Se2Sn(01-18) in R-3m, No. 166, top layer Se (out of Se2Sn), then SnSe (out of Se2Sn) and Se2Sn, from the bulk band edges by HSE06 => electron affinity 5.85 eV [measured: Se2Sn (P-3m1): electron affinity 5.18 eV (n-type)]